Compound, Symmetry, System, Method, Remark, Result
Sr₂Ir₃AuSn₄, P-4m2, -, r2SCAN, -, field gradient Vzz (Au) 14.1 ×10²¹ V/m²; field gradient's asymmetry (Au) 0.00
ZnS, P3m1, holes, HSE06+SOC, -, "highest power factor over relaxation time (with a coefficient of at least 100 microvolt per K, 300 K) 7.8 ×10¹⁰ W/(m K² s)"
SrZr(PO4)2, P-1, Zr on Sr's site, r2SCAN with HSE06 band edges, further charges may be stable, transition level below conduction band (+1/0) 0.89 eV
Pd₃PtAg, C2/m, -, r2SCAN+SOC, -, "orbital moments (spins along [−0.37 0 1], Pt) 0.122 μB"